Calculated properties

Q: What does DFT (r2SCAN) give for N3Ti2Zr in I4/mmm ([110] axis strained uniaxially by -0.75%)?
A: The a-axis length is 3.093 Å, the c is 13.15 Å, the density ρ is 6.045 g/cm³, the mean nearest-neighbour distance is 2.098 Å, the shortest Zr nearest-neighbour distance is 2.177 Å and the longest Zr bond length in the first coordination shell is 2.228 Å.

Q: What does DFT (PBEsol) give for CdCsLuTe3 in Cmcm (remark: doubtful)?
A: The electron effective mass m* is 0.37 m_0.

Q: What does GFN1-xTB (tight binding) give for NbPt3S8 in P-3m1 (+1.2% biaxial strain in the (0001) plane) (remark: doubtful: it relaxed to a cell whose proportions differ from the given one's by over 8%)?
A: The volume per atom is 17 Å3/atom.

Task: estimate the hybrid DFT (HSE06) result for AgBC4PN3 in R3m (+2.4% uniaxial strain along [11-20], other dimensions held) (remark: doubtful).
Answer: hole effective mass (harmonic mean over directions) 2.796 m_0

Q: What does TASK give for MoS4V in R3m?
A: The magnetic moment per atom is 0.2 Bohr magnetons per atom.

Task: estimate the DFT (r2SCAN) result for Cr3Re4 in I4/mmm.
Answer: average DOS within approximately ±0.2 eV of the Fermi level 0.949 states/eV per atom

Q: What does hybrid DFT (HSE06) give for RbInI4O12 in C2 (+1% biaxial strain in the (001) plane, other dimensions held)?
A: The calculated minimum direct band gap is 4.568 eV.

Q: What does DFT (r2SCAN) give for CdMgO6Zn4 in Cm?
A: The hole effective mass (harmonic mean over directions) is 0.665 m_0.

Task: estimate the r²SCAN+SOC result for Ag7Al in Fmmm (+4.5% [010]/[100] shear strain).
Answer: average DOS within approximately ±0.2 eV of the Fermi level 0.272 states/eV per atom, E_strain 5.498 meV per atom and shear component of the stress tensor 2.334 GPa

Q: What does r²SCAN+rVV10 give for Si in Pm-3m (remark: doubtful)?
A: The average vF is 13.55 10⁵ m/s.

Task: estimate the rev-vdW-DF2 result for Sr2MnBr6 in R-3.
Answer: ΔHf -1.9 eV per atom

Task: estimate the rev-vdW-DF2 result for Nb3S7TeW in Pm (-2.4% (001) biaxial strain).
Answer: average DOS within approximately ±0.4 eV of the Fermi level 0.654 states/eV per atom, E_strain 16.65 meV per atom and average of the two in-plane principal stresses (tension taken as positive) -5.131 GPa